Computed values

When a regular Si-O bond near the interface of HfO2/nitrided SiO2 on Si(001) (1.4 Å into the amorphous SiO2 from interface 2, the first interface of SiO2 with HfO2, total charge 0, reaction: Si-O + H2 → Si-H + H-O) is calculated with HISS + transition-state theory with a kT/h prefactor (remark: one path at one site in one model; an end point may not be fully relaxed; not checked against measurements), the log10 of the backward rate constant in s⁻¹, including ZPE correction, at 125 °C is 6.5 and the log10 of the backward rate constant in s⁻¹, including ZPE correction, at 400 °C is 9.3.
We ran HISS + transition-state theory with a kT/h prefactor on a Ge dangling bond backed by two Si and one Ge near the interface of SiO2 on relaxed Si0.75Ge0.25(001) (0.9 Å into the Si0.75Ge0.25 from interface 1, total charge 0, reaction: Ge• + HF → Ge-F + H) (remark: one path at one site in one model; the released atom ends up bonded, not free; the products have a lower arrangement; not checked against measurements) and found that its log10 of the backward rate constant in s⁻¹, including ZPE correction, at 125 °C is 1.7 and its log10 of the backward rate constant in s⁻¹, including ZPE correction, at 400 °C is 6.5.
When an N vacancy near the interface of Al2O3 on Al0.25Ga0.75N(0001) (6.1 Å into the Al0.25Ga0.75N from interface 2, the N face, (000-1), of Al0.25Ga0.75N against Al2O3, total charge +1, reaction: the N vacancy + H2 → 2 H on its cations) is calculated with HISS + transition-state theory with a kT/h prefactor (remark: one path at one site in one model; the H2 is bound to the site; more than one step, with one saddle converged; not checked against measurements), the log10 of the backward rate constant in s⁻¹, including ZPE correction, at 125 °C is -13.9 and the log10 of the backward rate constant in s⁻¹, including ZPE correction, at 400 °C is -2.7.
When an In dangling bond with two P and one O back bonds near the interface between HfO2 and In-terminated InP(001) (0.9 Å into the InP from interface 2, the lower cation-terminated (001) face of InP against HfO2, total charge 0, reaction: In-H → bare In + H in a nearby bond) is calculated with RPBE + transition-state theory with a kT/h prefactor (remark: one path at one site in one model; the bonds that change differ from those named; the products have a lower arrangement; not checked against measurements), the log10 of the backward rate constant in s⁻¹, including ZPE correction, at 125 °C is 3.1 and the log10 of the backward rate constant in s⁻¹, including ZPE correction, at 400 °C is 7.4.
We ran HSE06 + transition-state theory with a kT/h prefactor on a silicon dangling bond back-bonded to three oxygen atoms near the interface of SiO2 with Si0.5Ge0.5(001) coherently strained to Si (3.6 Å into the amorphous SiO2 from interface 2, total charge 0, reaction: Si• + NH3 → Si-NH2 + H) (remark: one path at one site in one model; the bonds that change differ from those named; an end point may not be fully relaxed; more than one step, with one saddle converged; the products have a lower arrangement; not checked against measurements) and found that its log10 of the backward rate constant in s⁻¹, including ZPE correction, at 125 °C is 10.0 and its log10 of the backward rate constant in s⁻¹, including ZPE correction, at 400 °C is 11.4.
When an O vacancy in the near-interface region of SiO2 on polar-face 4H-SiC (3.1 Å into the amorphous SiO2 from interface 1, the Si face, (0001), of 4H-SiC against SiO2, total charge 0, reaction: Si-Si + a free H atom → Si• + H-Si, or a bridge of H) is calculated with RPBE + transition-state theory with a kT/h prefactor (remark: one path at one site in one model; not checked against measurements), the log10 of the backward rate constant in s⁻¹, including ZPE correction, at 125 °C is -7.8 and the log10 of the backward rate constant in s⁻¹, including ZPE correction, at 400 °C is 0.9.
We ran r²SCAN+rVV10 + transition-state theory with a kT/h prefactor on a Si dangling bond (backed by three O) near the interface of SiO2 on Si(001) (model 2) (2.6 Å into the amorphous SiO2 from interface 1, total charge 0, reaction: Si• + H2O → Si-OH + H) (remark: one path at one site in one model; the bonds that change differ from those named; the products have a lower arrangement; not checked against measurements) and found that its log10 of the backward rate constant in s⁻¹, including ZPE correction, at 125 °C is 2.3 and its log10 of the backward rate constant in s⁻¹, including ZPE correction, at 400 °C is 6.8.
When an O vacancy in the interfacial region of orthorhombic Hf0.5Zr0.5O2(100) on amorphous Al2O3 (1.3 Å into the amorphous Al2O3 from interface 1, total charge 0, reaction: the O vacancy + H2 → 2 H on its cations) is calculated with r²SCAN+rVV10 + transition-state theory with a kT/h prefactor (remark: one path at one site in one model; the H2 is bound to the site; not checked against measurements), the log10 of the backward rate constant in s⁻¹, including ZPE correction, at 125 °C is -14.3 and the log10 of the backward rate constant in s⁻¹, including ZPE correction, at 400 °C is -3.0.
When a regular O atom near the interface of amorphous SiO2 on β-Ga2O3(-201) (0.4 Å into the amorphous SiO2 from interface 1, total charge +1, reaction: O-H → H on another O, sought towards the channel's middle) is calculated with HSE06 + transition-state theory with a kT/h prefactor (remark: one path at one site in one model; not checked against measurements), the log10 of the backward rate constant in s⁻¹, including ZPE correction, at 125 °C is 8.7 and the log10 of the backward rate constant in s⁻¹, including ZPE correction, at 400 °C is 10.7.
When oxygen vacancy near the Si4O5N2/Si(001) interface (4.7 Å into the amorphous Si4O5N2 from interface 1, total charge 0, reaction: among the atoms of Si-Si + HF, a step that breaks F-H and forms Si-H and Si-F) is calculated with HISS + transition-state theory with a kT/h prefactor (remark: one path at one site in one model; a more direct path may be much lower; the products have a lower arrangement; not checked against measurements), the log10 of the backward rate constant in s⁻¹, including ZPE correction, at 125 °C is -44.8 and the log10 of the backward rate constant in s⁻¹, including ZPE correction, at 400 °C is -21.0.
We ran HSE06 + transition-state theory with a kT/h prefactor on a Si dangling bond (backed by one Ge, one O and one Si) near the interface of HfO2/SiO2 on Si0.5Ge0.5(001) strained to Si (0.7 Å into the Si0.5Ge0.5 from interface 1, the upper (001) face of Si0.5Ge0.5 against SiO2, total charge +1, reaction: Si-H → bare Si + H in a nearby bond) (remark: one path at one site in one model; this method missed its lab check) and found that its log10 of the backward rate constant in s⁻¹, including ZPE correction, at 125 °C is 3.4 and its log10 of the backward rate constant in s⁻¹, including ZPE correction, at 400 °C is 7.5.
We ran r²SCAN+rVV10 + transition-state theory with a kT/h prefactor on a threefold-coordinated Si atom with one dangling bond and three Si neighbours, near the interface between HfO2 and Si(001) (0.7 Å into the Si from interface 2, the lower (001) face of Si against HfO2, total charge 0, reaction: Si• + H2O → Si-OH + H) (remark: one path at one site in one model; the bonds that change differ from those named; the released atom ends up bonded, not free; only one step of a longer route, starting from an intermediate; not checked against measurements) and found that its log10 of the backward rate constant in s⁻¹, including ZPE correction, at 125 °C is -6.4 and its log10 of the backward rate constant in s⁻¹, including ZPE correction, at 400 °C is 1.7.
When a threefold-coordinated Ge atom with one dangling bond and three Ge neighbours, near the interface between GeO2 and Ge(001) (1.5 Å into the Ge from interface 2, total charge 0, reaction: Ge-H + HF → Ge-F + H2) is calculated with r²SCAN+rVV10 + transition-state theory with a kT/h prefactor (remark: one path at one site in one model; not checked against measurements), the log10 of the backward rate constant in s⁻¹, including ZPE correction, at 125 °C is -7.4 and the log10 of the backward rate constant in s⁻¹, including ZPE correction, at 400 °C is 1.1.
When a Ga DB backed by three As atoms near the GaAs(110)/HfO2 interface (1.0 Å into the GaAs from interface 1, the upper (110) face of GaAs against HfO2, total charge 0, reaction: Ga• + H2O → Ga-OH + H) is calculated with RPBE + transition-state theory with a kT/h prefactor (remark: one path at one site in one model; the released atom ends up bonded, not free; may include a change elsewhere in the stack; not checked against measurements), the log10 of the backward rate constant in s⁻¹, including ZPE correction, at 125 °C is -0.2 and the log10 of the backward rate constant in s⁻¹, including ZPE correction, at 400 °C is 5.4.
When an As dangling bond (backed by one Al, one Ga and one In) near the interface of Al2O3 on As-terminated In0.5Ga0.5As(001) (1.1 Å into the In0.5Ga0.5As from interface 1, the upper As-terminated (001) face of In0.5Ga0.5As against Al2O3, total charge 0, reaction: As-H + H′2 → As-H′ + HH′) is calculated with r²SCAN+rVV10 + transition-state theory with a kT/h prefactor (remark: one path at one site in one model; an end point may not be fully relaxed; more than one step, with one saddle converged; the path dips below its end; not checked against measurements), the log10 of the backward rate constant in s⁻¹, including ZPE correction, at 125 °C is 5.5 and the log10 of the backward rate constant in s⁻¹, including ZPE correction, at 400 °C is 8.8.
When a Si dangling bond (Si₂Ge back-bonds) near the interface of HfO2/SiO2 with Si0.75Ge0.25(001) strained to the Si lattice (0.4 Å into the Si0.75Ge0.25 from interface 1, the upper (001) face of Si0.75Ge0.25 against SiO2, total charge -1, reaction: Si-H → H in one of that atom's back bonds) is calculated with HSE06 + transition-state theory with a kT/h prefactor (remark: one path at one site in one model; the bonds that change differ from those named; this method missed its lab check), the log10 of the backward rate constant in s⁻¹, including ZPE correction, at 125 °C is 9.2 and the log10 of the backward rate constant in s⁻¹, including ZPE correction, at 400 °C is 10.9.